DFT results

| Crystal | Space group | System | Theory | Remark | Result |
|---|---|---|---|---|---|
| zinc-blende CdS | F-43m | Li on Cd's site | r2SCAN | - | Bader charge of the Li atom in charge state +1 0.89 e; Bader charge of the Li atom in charge state -1 0.89 e |
| trigonal Te | P3_121 | Li at an interstitial site (Li(i)) | r²SCAN+rVV10 | - | Bader charge of the Li atom in charge state +1 0.88 e |
| ZrO2 | Pca21 | Li on Zr's site | r2SCAN | - | Bader charge of the Li atom in charge state +1 0.91 e; Bader charge of the Li atom in charge state 0 0.91 e; Bader charge of the Li atom in charge state -1 0.91 e; Bader charge of the Li atom in charge state -3 0.92 e |
| α-Al2O3 | R-3c | Li at an interstitial site (Li(i)) | r2SCAN | - | Bader charge of the Li atom in charge state +1 0.86 e |
| 2H-WSe2 | P6_3/mmc | Li at the W position (Li(W)) | r²SCAN+rVV10 | - | Bader charge of the Li atom in charge state 0 0.87 e; Bader charge of the Li atom in charge state -1 0.87 e; Bader charge of the Li atom in charge state -2 0.87 e |
| LiF(100) | - | top Li atom (originally bonded to 5 F) carrying 1 py (py = pyridine), 1.18 nm² cell | r²SCAN+rVV10 | - | Bader charge of the Li atom 0.91 e; total Bader charge of the ligands 0.01 e; displacement of the Li atom toward the vacuum 0.23 angstrom; shortest Li–surface bond length 2.02 angstrom; CN of Li to the surface (remaining bonds, excluding ligands) 5 |
| C | Fd-3m | Li at a substitutional site (Li(C)) | r2SCAN | this charge state isn't settled | Bader charge of the Li atom in charge state 0 0.80 e; Bader charge of the Li atom in charge state -1 0.78 e |
| substrate-free 1L 2H-MoTe2 with one Li adatom | - | - | HSE06 | such sites, shapes and spins missed their lab check | Bader (QTAIM) charge of the Li atom, q = 0 0.89 e; separation between the Li atom and its closest neighbour, Te, for q = -1 2.63 angstrom; vertical distance of Li above the outermost atomic plane, charge -1 1.59 angstrom; Bader (QTAIM) charge of the Li atom, q = -1 0.88 e |
| ferroelectric orthorhombic HfO2 | - | Li at the Hf position (Li(Hf)) | r2SCAN | this charge state isn't settled | Bader charge of the Li atom in charge state +1 0.91 e |
| GaInZnO4 | R3m | Li at the In position (Li(In)) | r2SCAN | this charge state isn't settled | Bader charge of the Li atom in charge state +1 0.89 e; Bader charge of the Li atom in charge state -2 0.91 e |
| zinc-blende GeSi | F-43m | Li at the Si position (Li(Si)) | r2SCAN | - | Bader charge of the Li atom in charge state 0 0.84 e; Bader charge of the Li atom in charge state -2 0.81 e |